Task: estimate the r²SCAN result for Ta2O5 (space group Cmmm, No. 65) (+3% shear strain between [001] and [100]) (remark: without LO-TO splitting).
Answer: highest phonon wavenumber at q = 0 (without LO–TO splitting) 859 1/cm